First-principles data

Al1 N2 Sc3 [P6_3/mmc, #194], C-on-N substitution (C_N), substitution level 1/16 | DFT-r2SCAN | a-axis length: 3.204 Å | lattice parameter c: 19.75 Å | average bond length at the dopant site (6 nearest neighbors): 2.245 Å | ΔV/V (per-atom volumes): 0.707 %
MnIr3Al2 [P-3m1], Ga substituting for Al, 1 in 12 | DFT-HSE06 | average DOS within approximately ±0.4 eV of the Fermi level: 0.203 states/eV per atom | spin polarisation in the vicinity of the Fermi level: 37.78 % | net spin magnetic moment per cell: 26.95 μ_B | largest local magnetic moment (spin contribution): 4.138 μ_B
Cu1 In1 S1 Te1 (0 1 0) surface [Cc, #9], thickness t = 12.4 Å | r2SCAN+rVV10 | surface energy per unit area: 0.53 J m⁻²
Co2 Sc1 Ti1 (1 1 0) surface [Fm-3m, #225], thickness t = 4.3 Å | DFT (LDA) | calculated band gap: 0.00 eV
Al6 As4 Ga1 P3 [P-1, #2], neutral Ga-on-Al antisite defect (Ga_Al) (next to 1 As and 5 P), pure-element reservoirs, 28-atom supercell | OFR2 (remark: doubtful: it includes the strain energy of another functional's geometry) | formation energy E_f: 0.59 eV
Al2 Cu4 Ti3 (11-20) surface [P-3m1, #164], thickness t = 6.4 Å | DFT-HSE06 | calculated band gap: 0.00 eV
Be1 Cd1 S1 Se1 [P3m1, #156] | HISS | calculated band gap: 2.46 eV
In1 S3 Sc1 [Cc, #9], Sb-on-S substitution (Sb_S) (next to 2 In and 1 Sc), substitution level 1/18 | DD-r2SCANH | calculated largest spacing between adjacent energy levels near the Fermi level: 1.625 eV | calculated energy separation between the highest filled and lowest empty states: 1.625 eV | net spin magnetic moment per cell: 1 μ_B | largest local magnetic moment (spin contribution): 0.366 μ_B